{"formula": "breakdown of CCHCHCC already adsorbed on Al/Ir-terminated IrAl(110) into CHCHCC* and adsorbed C", "xc": "optB88-vdW//rev-vdW-DF2", "remark": "not checked against measurements", "reaction energy (each species adsorbed separately) [eV]": 0.98}
{"formula": "amorphous Si₃N₄ with 4.3 NH₂ and 4.3 NH per 100 Å² of surface", "case": "reaction N-H* + HfCp(NMe2)3 → N-Hf(C5H5)(NMe2)2* + HNMe2 (HfCp(NMe2)3 = (cyclopentadienyl)tris(dimethylamido)hafnium) at a full inhibitor layer of acetic acid (bound by AcOH + NH2* → C2H3O2* + NH3; 4.3 per nm²), 1.16 nm² periodic slab model", "xc": "HSE06-D3(BJ)//r²SCAN+rVV10", "remark": "not checked against measurements; its edge-sharing tetrahedra may be unusually reactive; one patch of a glass that a learned potential made; the slab has a lower form", "reaction energy (from the separated reactants to the separated products) [eV]": 0.31}
{"formula": "H-elimination step cyclo[CCHCHCHCHCH]* → cyclo[CCCHCHCHCH]* + H* on an Ru(10-11) slab", "xc": "r²SCAN+rVV10//rev-vdW-DF2", "remark": "not checked against measurements", "reaction energy (each species adsorbed separately) [eV]": -0.28}
{"formula": "the reaction Rh(hfac)(CO)2* + O* → Rh(CF3C(O)CC(CF3)O)(CO)2* + OH* on Rh(211)", "case": "hfac: hexafluoroacetylacetonate", "xc": "rev-vdW-DF2", "remark": "this method puts whole depositions too far uphill", "reaction energy (each species adsorbed separately) [eV]": -0.27}
{"formula": "Ir(111) surface, no adsorbates or surface termination groups", "case": "reaction GeH4 → GeH3* + H* (dissociative adsorption), 1.02 nm² simulation cell", "xc": "rev-vdW-DF2//r²SCAN+rVV10", "remark": "not checked against measurements; other bonds change too", "reaction energy (from the separated reactants to the product) [eV]": -2.26}
{"formula": "otherwise adsorbate-free Si(001)-2×1 at +3.0% in-plane strain", "case": "reaction SiH2* → SiH* + H* (decomposition of an adsorbed fragment; the group's H moves to a surface Si atom that is bonded to its site) bridging neighbouring atoms of two dimers in one row (Si and Si), 2.51 nm² simulation cell", "xc": "r²SCAN+rVV10", "remark": "not checked against measurements; a bare dimer is flat rather than buckled in some state; a state with two lone dangling bonds may have a lower, spin-polarized form; on this stretched face a flat dimer may be lower; the reference surface isn't in its lowest form", "reaction energy [eV]": 0.09}
{"formula": "SiIOCH(CH₂N(CH₃)₂)(CH₃)* → SiI* + dmap* on the Ni/Si-terminated NiSi(111) surface", "case": "dmap: 1-dimethylamino-2-propoxide", "xc": "r²SCAN+rVV10//rev-vdW-DF2", "remark": "not checked against measurements", "reaction energy (each species adsorbed separately) [eV]": -1.04}
{"formula": "dissociation of adsorbed Co(NO) into Co* and NO* on Co/Si-terminated CoSi(100)", "xc": "RPBE//rev-vdW-DF2", "remark": "this method puts whole depositions too far uphill", "reaction energy (each species adsorbed separately) [eV]": 0.36}
{"formula": "elementary step CHOH* + * → HCO* + H* on Cu(111)", "xc": "optB88-vdW//rev-vdW-DF2", "remark": "not checked against measurements", "reaction energy (each species adsorbed separately) [eV]": -0.20}
{"formula": "the reaction Co(C2H4)* → Co* + C2H4* on Co(0001)", "xc": "rev-vdW-DF2", "remark": "this method puts whole depositions too far uphill", "reaction energy (each species adsorbed separately) [eV]": 0.06}
{"formula": "surface reaction Ta(CH₃)₃Cl₂(ads) + AlH₃(ads) → Ta(CH₃)₃Cl(ads) + AlH₃Cl(ads) on Al-terminated Al₃Ta(110)", "xc": "RPBE//rev-vdW-DF2", "remark": "this method puts whole depositions too far uphill; an adsorbed state has a lower form, perhaps behind a barrier", "reaction energy (each species adsorbed separately) [eV]": -0.94}
{"formula": "SiH₃SiH₂SiH₂* dissociation to SiH₃SiH₂* + SiH₂* on Si-terminated WSi₂(112) (tetragonal phase)", "xc": "optB88-vdW//rev-vdW-DF2", "remark": "not checked against measurements", "reaction energy (each species adsorbed separately) [eV]": -0.48}
{"formula": "CCN* ⟶ C2* + N* at the Si-terminated (011) facet of IrSi (lattice constants b < a < c)", "xc": "optB88-vdW//rev-vdW-DF2", "remark": "not checked against measurements", "reaction energy (each species adsorbed separately) [eV]": 1.29}
{"formula": "the reaction CH2C(O)O* → CHC(O)O* + H* on Mo(110)", "xc": "optB88-vdW//rev-vdW-DF2", "remark": "not checked against measurements", "reaction energy (each species adsorbed separately) [eV]": 0.09}
{"formula": "non-crystalline SiCN hydrogenated to 39 at.% H (cell formula Si₃₆N₂₂C₂₈H₅₄)", "case": "reaction Si-CH3 + H2S → Si-SH + CH4 of one molecule with one Si-CH3 bond, for cleavage of one typical 1.87 Å bond between the attacked Si center with 1 H and 3 C ligands and a leaving C connected to 3 H and 1 Si at 105, 113 and 114 degrees to that bond", "xc": "rev-vdW-DF2 on r²SCAN+rVV10 geometries", "remark": "the same calculation in r2SCAN+rVV10 missed its lab check on reaction energies; the glass is a bond-switching model", "reaction energy (from the free gas and the empty glass, with the by-product removed to the gas, negative if favourable) [eV]": -0.82}
{"formula": "amorphous SiO₂ surface bearing 4.1 OH groups per nm²", "case": "reaction [C7H17NO2Si]H* + MoCl5 → [C7H17NO2Si]MoCl4* + HCl at a full inhibitor layer of (3-aminopropyl)triethoxysilane (bound by APTES + H* → SiC7H18NO2* + C2H6O; 1.4 per nm²), less one molecule per cell,, 1.45 nm² periodic slab model", "xc": "r²SCAN+rVV10", "remark": "not checked against measurements; one patch of a glass that a learned potential made; the separated products may be too high; the slab has a lower form", "reaction energy (from the separated reactants to the separated products) [eV]": -0.11}
{"formula": "HCHO* → HCO* + H* on Al/Sc-terminated Al₃Sc(111)", "xc": "RPBE//rev-vdW-DF2", "remark": "not checked against measurements", "reaction energy (each species adsorbed separately) [eV]": 0.46}
{"formula": "borosilicate glass with four B to 15 Si (modelled as Si30B8O72)", "case": "reaction B-O + HF → B-F + H-O of one molecule with one B-O bond, at one 1.37 Å bond picked for a low transition state, with the attacked B bonded to 3 O, and the leaving O to 1 B and 1 Si at an angle of 125° to the bond", "xc": "r²SCAN+rVV10", "remark": "this method missed its lab check on reaction energies; the glass is a bond-switching model; the attacked bond doesn't fully break", "reaction energy (from the free gas and the empty glass, negative if favourable) [eV]": -0.49}
{"formula": "bare NiAl(110) surface", "case": "etch step ClF3(g) → ClF (on 1 Al) + F (on 1 Al) + F (on 2 Al) (ClF3 breaking its Cl-F bond), in-plane supercell area: 0.92 nm2", "xc": "RPBE//r²SCAN+rVV10", "remark": "not checked against measurements", "reaction energy (from the separated reactants to the product) [eV]": -5.28}
{"formula": "otherwise clean InP(001) with the (2×4) mixed-dimer reconstruction", "case": "reaction C2H5* → H* + C2H4(g) (β-hydride elimination; the group's β H atom goes to a surface P atom that is bonded to its site) at the two atoms of one dimer (In-C2H5 and bare P), 2.77 nm² simulation cell", "xc": "rev-vdW-DF2//r²SCAN+rVV10", "remark": "not checked against measurements", "reaction energy (to the separated products) [eV]": 0.64, "reaction energy (to the adsorbed products, before desorption) [eV]": 0.70, "desorption energy of the gaseous product [eV]": -0.06}
{"formula": "loss of one H atom from adsorbed SiH₃N(CH₃)₂ to the surface, forming SiH₂N(CH₃)₂* and H*, on Si-terminated TaSi₂(10-12)", "xc": "RPBE//rev-vdW-DF2", "remark": "not checked against measurements", "reaction energy (each species adsorbed separately) [eV]": -0.45}
{"formula": "a-WO₃ surface (4.1 OH nm⁻²) representing the native oxide of tungsten", "case": "reaction O-H* + RuCp2 → O-Ru(C5H5)* + CpH (RuCp2 = bis(cyclopentadienyl)ruthenium), 1.46 nm² periodic slab model", "xc": "optB88-vdW//r²SCAN+rVV10", "remark": "not checked against measurements; one patch of a glass that a learned potential made; other bonds change too", "reaction energy (from the separated reactants to the separated products) [eV]": 0.03, "desorption energy of the gaseous product [eV]": 0.36}
{"formula": "a-Al₂O₃ surface, OH coverage 7.2 nm⁻²", "case": "etch step *Al + *OH + HCl(g) → *Al-Cl + H2O(g) (HCl turning OH into H2O), in-plane supercell area: 1.11 nm2", "xc": "ωB97M-V//r²SCAN+rVV10", "remark": "not checked against measurements; one patch of a glass that a learned potential made; the surface is metastable, as it has a lower form", "reaction energy (from the separated reactants to the separated products) [eV]": -0.45, "reaction energy (from the separated reactants to the adsorbed products, before desorption) [eV]": -0.81, "desorption energy of the gaseous product [eV]": 0.36}
{"formula": "amorphous HfO₂ surface bearing 6.7 OH groups per nm²", "case": "reaction O-H* + BuCN → O-(BuCN·H)* (BuCN = pentanenitrile), 1.19 nm² periodic slab model", "xc": "ωB97M-V//r²SCAN+rVV10", "remark": "not checked against measurements; one patch of a glass that a learned potential made", "reaction energy (from the separated reactants to the adsorbed products) [eV]": -1.19}
{"formula": "surface reaction SiBrN(CH₃)₂_ads → N(CH₃)₂_ads + SiBr_ads on Mo₃Si(110), Si termination", "xc": "optB88-vdW//rev-vdW-DF2", "remark": "not checked against measurements", "reaction energy (each species adsorbed separately) [eV]": 0.36}
{"formula": "the reaction Ru(EtCp)2* → Ru(cyclo[C(CHCH3)CHCHCHCH])(EtCp)* + H* on Ru/Si-terminated CsCl-type RuSi(110)", "xc": "RPBE//rev-vdW-DF2", "remark": "this method puts whole depositions too far uphill", "reaction energy (each species adsorbed separately) [eV]": 1.62}
{"formula": "loss of one H atom from adsorbed SiH₂OH to the surface, forming SiHOH* and H*, on Si-terminated Mo₅Si₃(110)", "xc": "RPBE//rev-vdW-DF2", "remark": "not checked against measurements", "reaction energy (each species adsorbed separately) [eV]": 0.00}
{"formula": "reaction Mo(N(CH3)2)3N* → Mo(N(CH3)2)2N* + N(CH3)2* on Mo/N-terminated β-Mo2N(001)", "xc": "r²SCAN+rVV10//rev-vdW-DF2", "remark": "this method puts whole depositions too far uphill", "reaction energy (each species adsorbed separately) [eV]": -0.21}
{"formula": "elementary step SiHCH₃* → CH₃* + SiH* over the Si termination of hexagonal MoSi₂(10-11)", "xc": "r²SCAN+rVV10//rev-vdW-DF2", "remark": "not checked against measurements", "reaction energy (each species adsorbed separately) [eV]": -0.29}
{"formula": "amorphous silicon oxyfluoride (SiOF) whose F atomic fraction is 7% (represented by Si₃₆F₈O₆₈)", "case": "reaction Si-F + HCl → Si-Cl + HF of one molecule with one Si-F bond, one 1.58 Å bond chosen for a low-energy saddle point, first shell of the attacked Si: F at 1.58 Å and O at 1.61, 1.61 and 1.61 Å, first shell of the leaving F: 1 Si", "xc": "r²SCAN on r²SCAN+rVV10 geometries", "remark": "the same calculation in r2SCAN+rVV10 missed its lab check on reaction energies; the glass is a bond-switching model", "reaction energy (from the free gas and the empty glass, with the by-product removed to the gas, negative if favourable) [eV]": 0.57}
{"formula": "H-covered Ge(001)-2×1", "case": "reaction H* + H* → H2(g) (recombinative desorption) at the two atoms of one dimer (Ge-H and Si-H), 2.56 nm² cell", "xc": "HSE06-D3(BJ)//r²SCAN+rVV10 with a ωB97M-V cluster correction", "remark": "not checked against measurements; other bonds change too; the surface rearranged as it relaxed", "reaction energy (to the separated products) [eV]": 1.85, "reaction energy (to the adsorbed products, before desorption) [eV]": 1.78, "desorption energy of the gaseous product [eV]": 0.07}
{"formula": "SiBCN glass (H atomic fraction 8%, model stoichiometry Si₂₈B₂₄N₅₄C₈H₁₀)", "case": "reaction Si-C + HF → Si-F + H-C of one molecule with one Si-C bond, minimum from a search over such bonds", "xc": "r²SCAN on r²SCAN+rVV10 geometries", "remark": "the same calculation in r2SCAN+rVV10 missed its lab check on reaction energies; the glass is a bond-switching model; this glass's gap and easiest reactions may be those of defects; the attacked bond doesn't fully break", "reaction energy (from the free gas and the empty glass, negative if favourable) [eV]": -3.40}